Simulation summary

rev-vdW-DF2 run on tetragonal rubidium iodide (RbI) (I4/m, #87) finished: density = 2.85 g/cm³, energy above competing phases = 110 meV/atom [observed: RbI (cubic, Fm-3m): density = 3.55 g/cm³ (298 K)]
r2SCAN run on alpha-quartz-type FePO4 (P3121) finished: density = 3.01 g/cm³, energy above competing phases = 10 meV/atom, cohesive energy = 5.34 eV/atom [observed: density = 3.02 g/cm³ (α, trigonal)]
r2SCAN run on cubic tantalum cobalt silicide (Ta3Co8Si3) (Fm-3m, #225) finished: formation energy = -0.39 eV/atom
r2SCAN run on SrInTa2O6 (Fm-3m) finished: volume = 13.1 Å³/atom
r2SCAN run on rhombohedral lithium lanthanum platinum arsenide (Li2LaPt2As2) (R-3m, #166) finished: density = 9.01 g/cm³, cohesive energy = 4.51 eV/atom, states at Fermi level = 0.184 per eV per atom
r2SCAN run on monoclinic titanium chromium hydride (TiCrH4) (C2/m, #12) finished: formation energy = -0.19 eV/atom
HSE06 run on rock-salt CdS (Fm-3m, #225) finished: calculated band gap = 1.24 eV [observed: CdS (wurtzite, P63mc): band gap = 2.42 eV (at Γ)]
r2SCAN run on trigonal lithium scandium hafnium sulfide (LiScHfS3) (P3m1, #156) finished: formation energy = -1.84 eV/atom